compound, symmetry, case, method, remark, result
monoclinic O₂Zr, #14, "substitutional Ni impurity at the Zr site (Ni_Zr), charge -1, spin 1/2, about C1 symmetry, nucleus: Zr with 7 O at 2.05 to 2.30 Å, 3.8 Å from the atom with the most spin", r2SCAN on HSE06 geometries, hardly checked against measurements for such a metal; the isotropic part is numerically unsure by about 3 MHz; the isotropic part lacks core polarization; in a test radical the isotropic part was over 25% off the all-electron value, isotropic ⁹¹Zr hyperfine coupling a 4.36 MHz
"ZrO₂ (polar orthorhombic, No. 29) doped with Mg and W on 3.12% and 3.12% of the cation sites respectively", -, "unstressed, one Zr₃₀MgWO₆₄ SQS, uniform polarization inversion, polar → tetragonal → reversed polar", r2SCAN+rVV10, this method missed its lab check; real films switch at far lower fields, intrinsic coercive field from the path's steepest slope (forward) 6.8 MV/cm; intrinsic coercive field from the path's steepest slope (backward) 10.3 MV/cm
near-interface C_O plus H in an a-Al₂O₃/a-InGa₃Zn₂O₈ stack, -, "a-InGa₃Zn₂O₈ side of interface 1, d = 5.9 Å", HISS, one site in one model; includes a wider rearrangement of the stack; an unsure charge correction; the passivant doesn't stay bonded at the defect; not checked against measurements, binding energy (positive if bound) relative to a free H atom (charge +4 before and after) 0.90 eV
adsorbed Al(CH₃) on Al/Ru-terminated RuAl(110), -, -, rev-vdW-DF2, -, net Bader charge on the adsorbate 1.04 e; work function change on adsorption (one adsorbate per 1.01 nm²) -0.19 eV; highest harmonic wavenumber of the adsorbate 3022 cm-1
amorphous InGaZnO_x (In/Ga/Zn molar ratio 4/1/1), -, "O atom (bonded to 1 In and 2 Zn; 3.71 Å from the defect) at an O vacancy (charge 0; the missing O was bonded to 3 In and 1 Zn; nearest metals In at 1.9 Å, In at 2.2 Å, Zn at 2.5 Å, In at 2.6 Å and Ga at 3.2 Å)", r²SCAN, not checked against measurements; a learned potential made the glass; with the core hole its sign may differ, initial-state O 1s binding-energy shift (relative to its element's mean in the defect-free film) -0.45 eV; initial-state O 1s binding-energy shift (relative to the same atom without the defect) 0.29 eV
*CH₃CH₂I → *CH₃CHI + *H on Ir(111) predosed with iodine to 4.8 atoms nm⁻², -, slab cell with a surface area of 1.03 nm², r2SCAN+rVV10//rev-vdW-DF2, the same calculation in rev-vdW-DF2 missed its lab check on clean surfaces' barriers; an adsorbed state may be short-lived, reverse activation barrier from the separately adsorbed products 0.84 eV
the intermediate in the aqueous cleavage of the Si-Cl bond of Si(SiH3)3-Cl (a cluster model of silicon after a halogen's etch) by water, -, "2 further explicit waters, in pure water, associative path; at this point: adduct", ωB97M-V/SMD//B3LYP-D4, -, Si-Cl Wiberg bond order (bond to the leaving group) 0.35; intrinsic atomic orbital charge on the central Si 0.33 e; intrinsic atomic orbital charge on the leaving Cl -0.65 e; Si-O Wiberg bond order (new bond) 0.41
CH₂CHNCH* on Al-terminated NiAl(100), -, -, optB88-vdW//rev-vdW-DF2, the same calculation in rev-vdW-DF2 missed its lab check, "formation energy (against CH4(g), NH3(g) and H2(g)) 2.35 eV"
O vacancy plus H close to the interface between Al₂O₃ and the (0001) face of GaN, -, "interface 1 between GaN (Ga face, (0001)) and amorphous Al₂O₃, 2.7 Å into the Al₂O₃", HISS, one site in one model; a metastable level in HSE06; includes a wider rearrangement of the stack; the same calculation in HSE06 missed its lab check, transition level above valence band of GaN (0/-1) 3.11 eV
aqueous cleavage of the Si-C bond of Si(OH)2-CH2 in the ring Si(OH)2CH2(SiH2CH2) (a cluster model of SiC or SiCO) by OH⁻, -, "extra explicit waters: 3, etchant: 1 M, mechanism: associative", r2SCAN-D4/SMD//B3LYP-D4, this method missed its lab check, "Gibbs energy barrier at 25 °C (largest rise from the reactants or any minimum reached first) 50.7 kJ/mol; log10 of the Eyring rate per bond in s⁻¹ (25 °C, 1 mol/L of etchant) 3.9"
rutile O₂Ti, -, "substitutional Pt impurity at the Ti site (Pt_Ti), net magnetization 2 μB (q = +2), 1 μB (q = +1)", HSE, the spin is unsure; depends on the cell's size; the host itself traps this carrier about as well, transition level above valence band (+2/+1) 0.53 eV; transition level below conduction band (+2/+1) 2.89 eV
baddeleyite-type HfO₂, -, "complex formed by a substitutional Ti impurity at the Hf site and a vacancy on the O sublattice (Ti_Hf–V_O), O site with Hf coordination number 3 and average bond distance 2.08 Å, supercell moment 1 μB for charge +1, 2 μB for charge 0", r2SCAN + one-dimensional multiphonon theory with HSE06 coupling, "the spin is unsure; from an extrapolated curve; near or past the s-wave limit, so it only shows fast capture; such values missed their lab check badly, and real capture can be far faster", direct multiphonon capture cross-section at 300 K (electron capture at charge +1) 8e-14 cm²
gaseous C2F5COF, -, name: pentafluoropropionyl fluoride, binary-encounter-Bethe (BEB) theory on G0W0 levels//ωB97X-D3(BJ), this method missed its lab check, peak total electron-impact ionization cross section 12.3 Å²
a single Co adatom on Cu(111) with Sn in a quarter of its top layer, -, -, RPBE, the same calculation in r2SCAN+rVV10 missed its lab check on metal adatoms; the added element's arrangement is assumed, adsorption energy from the free atom (negative if bound) -2.502 eV
a free-standing (100) film of 6 cation layers cut from polar orthorhombic (Pca21) ZrO2, -, "polar axis c, 1×2 cell, bare, doped with 1 Zn for Zr and 1 O vacancy per 51 Å² cell, dopants in the middle layers", r2SCAN+rVV10, not checked against measurements; the doped film is only metastable; includes a rearrangement of a face, solution energy (taking up wurtzite ZnO and giving off monoclinic ZrO2) 1.754 eV per Zn; magnitude of the change on doping in the vacuum-level step 0.17 eV
inward H diffusion step at the RhAl(110) surface terminated by Al and Rh, -, "θ_H = 10.6 nm⁻² (8 atoms/cell), least-bound atom, IS: lowest subsurface minimum at depth ≤ 2.15 Å, FS: lowest minimum at depth 2.15–4.3 Å, rest of the adlayer still adsorbed", BEEF-vdW on rescaled rev-vdW-DF2 geometries, "not checked against measurements; not the effective barrier, as the route passes a lower minimum that would trap the atom", energy of the saddle point relative to the starting site (without zero-point energy) 0.43 eV
gaseous IrCp(N2), -, name: (cyclopentadienyl)(dinitrogen)iridium, CCSD(T)//ωB97X-D3(BJ), not checked against measurements, vertical ionization energy 6.78 eV; adiabatic ionization energy 6.63 eV; vertical electron affinity 1.08 eV; adiabatic electron affinity 1.38 eV; anion vertical detachment energy 1.46 eV
wurtzite GaN, -, "complex formed by a substitutional B impurity at the Ga site and a substitutional Mn impurity at the Ga site (B_Ga–Mn_Ga), charge -1, spin 5/2, about C1 symmetry, nucleus: B with 4 N at 1.58 to 1.70 Å, part of the defect, 3.13 Å from the atom with the most spin", DD-PBE0 on HSE06 geometries, -, isotropic ¹¹B hyperfine coupling a 1.99 MHz; axial ¹¹B hyperfine coupling b (A∥ = a + 2b) 0.81 MHz; quadrupole coupling eQVzz/h of ¹¹B -0.69 MHz; net spin on the atom (in its Voronoi cell) 0.010 electrons
fivefold-coordinated site on GaF₃(011̄2), -, "reaction GaH3* → Ga vacancy + GaH3(g) at a top Ga atom (originally bonded to 5 F), 2.01 nm² slab cell", rev-vdW-DF2//r2SCAN+rVV10, not checked against measurements; a state may be metastable, desorption energy of the etch product 2.15 eV
α-Al2O3, R-3c, "Cl on O's site next to a vacancy of Al, in its lowest form at each charge", r²SCAN, not checked against measurements, "relaxation volume (charge -2, Fermi level at the valence band top) 11.1 Å³; relaxation volume (charge -2, Fermi level at the conduction band bottom) -4.8 Å³; slope of the formation energy with tensile biaxial strain in the (001) plane (charge -2, Fermi level at the valence band top) -413 meV/%; slope of the formation energy with tensile strain under uniaxial stress along [100] (charge -2, Fermi level at the valence band top, minimum over orientations) -186 meV/%; slope of the formation energy with tensile strain under uniaxial stress along [100] (charge -2, Fermi level at the valence band top, maximum over orientations) -69 meV/%"
4H-CSi, -, "complex formed by a substitutional B impurity at the Si site and a substitutional Sc impurity at the Si site (B_Si–Sc_Si), 4H phase, q = 0, Si lattice site with 4 Si–C distances of 1.88–1.89 Å", r²SCAN, -, "Bader charge of Si (one atom 2.7 Å from the defect's centre, the higher in value of 2 sorts there) 2.72 e; Bader charge of Si (one atom 2.8 Å from the defect's centre) 2.65 e; Bader charge of C (one atom 2.8 Å from the defect's centre) -1.90 e; Bader charge of C (one atom 3.4 Å from the defect's centre) -2.68 e; Bader charge of C (one atom 3.5 Å from the defect's centre) -2.63 e; Bader charge of Si (one atom 3.9 Å from the defect's centre) 2.73 e"
α-cristobalite SiO2(101) with 4.9 single silanols per nm², -, "band of the rock of CH2 bonded to C and Ru (mixed with the wag of CH2 bonded to C and Ru; one mode per cell) at the reacting site after the step O-H* + Ru(EtCp)(dmpd) → O-Ru(dmpd)* + EtCpH (dmpd = 2,4-dimethylpentadienyl), 1.6 nm² cell", GGA-PBEsol, "not checked against measurements; the product may have lower forms; rough, from few k-points", "infrared intensity (per cell, summed over both in-plane directions) 4.2 km/mol"
(0001) surface of β-Si₃N₄ with NH₂ and NH coverages of 6.0 and 6.0 nm⁻², -, "C atom (in C4FeO4; bonded to O and Fe; one of 4 alike) of the adsorbed product of the step Fe(CO)5 → Fe(CO)4* + CO, θ = 0.67 nm⁻²", r2SCAN+rVV10, the product may have lower forms, bond length C-O 1.16 Å; bond length C-Fe 1.78 Å; height above the adsorbate-free surface's top heavy atom 2.1 Å
N₂H₄(a) → NH₂NH(a) + H(a) on the Rh(100) facet, -, -, rev-vdW-DF2, -, N-H distance in the transition state (breaking bond) 1.52 Å; magnitude of the transition state's imaginary frequency (rigid slab) 1157 cm-1; net Bader charge on the adsorbate in the transition state -0.06 e; zero-point correction to the forward barrier -0.23 eV
amorphous InGaZnO_x (In/Ga/Zn molar ratio 2/1/3), -, "Zn atom (bonded to 4 O; 2.14 Å from the defect) at an O vacancy holding one H (charge +1; as H on metal; the missing O was bonded to 1 Ga and 2 Zn; nearest metals Ga at 1.8 Å, Zn at 1.9 Å, Zn at 2.1 Å, Zn at 2.9 Å and Ga at 3.3 Å)", r²SCAN, such values missed their lab check; a learned potential made the glass, quadrupole coupling C_Q of ⁶⁷Zn 16.7 MHz; field-gradient asymmetry η 0.15
amorphous InGaZnO_x (In/Ga/Zn molar ratio 1/2/1), -, "H atom (neighbours Ga at 1.58 Å (which has 3 O); nearest O at 2.45 and 2.64 Å) at an O vacancy with one H 2.0 Å away (charge 0; as H on metal; the missing O was bonded to 2 Ga and 1 Zn; the metals nearest to the vacant site are Ga at 1.6 Å, Zn at 2.1 Å, Ga at 2.3 Å, Ga at 3.1 Å and Zn at 3.1 Å)", LAK on r2SCAN geometries, a learned potential made the glass; this form is never the stable one in HSE06, net s spin on the atom (in its PAW sphere) 0.009 electrons
H-decorated V_Si near the HfSiO₄/Si(001) interface, -, "3.1 Å inside the Si from interface 1, where its top (001) surface meets HfSiO₄", r²SCAN, one site in one model; includes a wider rearrangement of the stack; the defect moves or rebonds away from this site; its depth differs with its charge; not checked against measurements, binding energy (positive if bound) relative to a free H atom (Fermi level at the VBM of Si) 2.12 eV
F on O's site in amorphous In-Ga-Zn oxide (In:Ga:Zn = 5:1:3), -, "at an O site originally bonded to Ga at 1.79 Å, Zn at 1.88 Å, In at 2.10 Å", r²SCAN, a learned potential made the glass; not checked against measurements; one site in one model, "Fermi level, counted upwards from the conduction band minimum, at which the ion takes two electrons and parts into a neutral O vacancy and a distant ion (charge +1) 0.86 eV"
hexagonal Ti, #194, Fe interstitial migration, optB86b-vdW on r2SCAN geometries, the same calculation in r2SCAN missed its lab check, energy of the highest saddle above the substitutional guest 0.66 eV
aqueous [Pt(C₅H₇O₂)(OH)(H₂O)] complex, -, "square planar, singlet, ligand bound by 2 carbonyl O; ligand, in any protonation state: acetylacetonate", ωB97M-V/SMD//B3LYP-D4 with no outer waters, a structure keeps a stray imaginary mode, lowest Wiberg bond order from Pt to the ligand's carbonyl O 0.36; highest Wiberg bond order from Pt to the ligand's carbonyl O 0.45; Wiberg bond order from Pt to hydroxide 0.49; Wiberg bond order from Pt to water 0.30
beta-Ga₂O₃, #12, "complex formed by a substitutional F impurity at the O site and a substitutional Zn impurity at the Ga site (F_O–Zn_Ga), charge +1, spin 1/2, on the Ga site with 4 O at a mean 1.84 Å and the O site with 3 Ga at a mean 1.91 Å, about C1 symmetry, nucleus: O with 2 Ga at 1.90 to 2.03 Å and 1 Zn at 1.96 Å, with the most spin", HSE, -, principal ¹⁷O hyperfine value (smallest in size) 36.0 MHz; principal ¹⁷O hyperfine value (middle in size) 36.5 MHz; principal ¹⁷O hyperfine value (largest in size) -284 MHz; core-polarization part of the isotropic ¹⁷O hyperfine coupling 91.9 MHz
0°-aligned MoS₂ bilayer undergoing interlayer slip from AbA-BcB to AbA-CaC stacking, -, "in-plane lattice strained -2% along both axes, site letters run upward, cations lowercase and anions uppercase", optB86b-vdW, not checked against measurements, peak interlayer shear stress 481 MPa